compound & case & theory & remark & result \\
\hline
isolated F atom on free-standing graphene containing a 21.8° tilt GB composed of five- and seven-membered rings & at its landing site & r²SCAN+rVV10 & - & distance along the surface normal from the sheet mid-plane 1.82 angstrom; F Bader charge -0.60 e; site-projected magnetic moment of F inside its PAW sphere 0.00 μB; shortest distance between the guest F and the C atoms of the sheet 1.48 angstrom; maximum atomic displacement in the sheet 0.70 angstrom; total magnetic moment 0.00 μB \\
amorphous oxide of In and Ga in the atomic ratio 1:2 & Ga atom (with a share of the trapped electrons; neighbours O at 1.87, 1.88 and 1.90 Å; nearest metal In at 2.51 Å; 2.92 Å from the defect) at an O vacancy holding one H (charge -1; as H on metal; the missing O was bonded to 3 Ga; nearest metals Ga at 1.6 Å, Ga at 2.1 Å, Ga at 2.9 Å, In at 3.1 Å and In at 3.4 Å) & r2SCAN meta-GGA & not checked against measurements; a learned potential made the glass; metals trap two of the electrons, and in HSE06 such forms are almost never as stable as charge +1; includes a lasting rearrangement of the glass; without the cell's charged background, about 0.2 eV higher per unit of positive charge; with the core hole its sign may differ & initial-state Ga 1s core-level binding energy shift relative to the Ga average in the defect-free film 0.38 eV; initial-state contribution to the Ga 1s binding energy shift, referenced to the same atom with no defect present 0.29 eV \\
α-cristobalite SiO$_{2}$ (101) with silanol number α$_{OH}$ = 4.9 nm⁻² (single silanols) & C atom (in C6H15O6Si; bonded to H, 2 O and C) of the adsorbed product of the step O-Si(OEt)3* + O3 → O-Si(OEt)2(OCHMe-OOOH)* (earlier: Si(OEt)4 binds at O-H and loses OEt as EtOH), surface concentration Γ = 0.61 nm⁻² & PBEsol ΔSCF on r²SCAN+rVV10 geometries & not checked against measurements; the product may have lower forms & C 1s core-level shift (CLS) vs. gas-phase TEOS C bonded to 2 H, O and C 2.04 eV \\
corundum (alumina) & defect pair of N at the O position and Ga at the Al position, charge 0, spin 1/2, about C1 symmetry, nucleus: N with 1 Ga at 1.89 Å and 3 Al at 1.89 to 2.03 Å, part of the defect and with the most spin & HSE06 hybrid DFT & - & p-orbital spin population in the atom's PAW sphere 0.529 electrons \\
diffusion of the pair of substitutional As and a vacancy on Si sites along the coincidence interface of tetragonal MoSi2(110) with Ta-terminated WC-type TaN(0001) & surface cell ratio 4:9, misorientation 0.1°, ε1 = 2.8% and ε2 = 2.5% in TaN & r2SCAN meta-GGA & this method missed its lab check; an idealized interface & [$\bar{1}$11] migration barrier 2.19 eV; in-plane migration barrier perpendicular to [$\bar{1}$11] 2.19 eV; excess migration barrier over bulk for the easiest direction 1.28 eV; migration barrier in the easiest direction minus the bulk's, plus the segregation energy -0.11 eV \\
Ta(CH$_{3}$O)$_{5}$(NH)(ads) → Ta(CH$_{3}$O)$_{5}$(ads) + NH(ads) on ε-TaN(10$\bar{1}$1) (N termination) & - & optB88-vdW//rev-vdW-DF2 & this method puts whole depositions too far uphill & surface reaction energy ΔE, each adsorbate in its own cell -0.98 eV \\
HfSiO$_{4}$ in the amorphous state & reaction Si-O + HBr → Si-Br + H-O of one molecule with one Si-O bond, one bond chosen as representative, 1.6 Å long, coordination 4 O at the attacked Si and 2 Si at the leaving O, angle at that O 131° & r²SCAN+rVV10 & a learned potential made the glass; the molecule splits at another bond first; the attacked bond doesn't fully break & calculated HOMO–LUMO gap of the product cell at Γ 4.25 eV \\
Ge(111), with one H on each top Ge atom & etch step (*Ge)SiH2Cl + HF(g) → *GeH + SiH2ClF(g) (HF breaking the last Si-Ge back bond), 1.25 nm² cell & r²SCAN+rVV10 & this method missed its lab check on barriers & intrinsic activation barrier (referenced to the adsorbed reactants) 1.48 eV; TS energy relative to isolated reactants 1.23 eV; transition-state energy relative to the adsorbed products 2.40 eV \\
hydroxylated rutile SnO2(110), with 4.7 terminal OH and 4.7 bridging OH per nm² & C atom (in C2H5Zn; bonded to 3 H and C) of the adsorbed product of the step O-H* + ZnEt2 → O-ZnEt* + C2H6, coverage 0.78 per nm² & PBEsol ΔSCF on r²SCAN+rVV10 geometries & its lab check passed, but had no case like this; the product may have lower forms & C 1s core-level binding energy (CLBE, from the surface's pre-adsorption vacuum level, aligned to one measured peak) 289.47 eV \\
the reaction BH3* → BH2* + H* on Mo(321) precovered with 16.2 B per nm² & 1.11 nm² cell & r²SCAN+rVV10//rev-vdW-DF2 & not checked against measurements; the search may have missed a lower arrangement of the layer & surface reaction energy ΔE, each adsorbate in its own cell -0.18 eV \\
reaction Rh(cod)(Cp)* → Rh(Cp)* + cod* on Rh(111) precovered with 7.6 O per nm² & 1.57 nm² cell, cod: 1,5-cyclooctadiene & rev-vdW-DF2 & this method missed its lab check on clean surfaces' barriers; the layer has a lower arrangement that the search missed; the saddle has no imaginary mode on a rigid slab; the search may have missed a lower arrangement of the layer; DFT didn't follow the whole path & apparent activation barrier, referenced to the gas-phase reactant 0.56 eV \\
the reaction Ir(hfac)(CO)2* → Ir(CF3C(O)CC(CF3)O)(CO)2* + H* on Ir(211) precovered with 7.7 O per nm² & 1.82 nm² cell, hfac: hexafluoroacetylacetonate & RPBE//rev-vdW-DF2 & the barrier may be far too high, as the path may not begin at the reactant's lowest pose; the reactant is unbound in this method, so this means little & activation energy from the adsorbed reactant 3.90 eV \\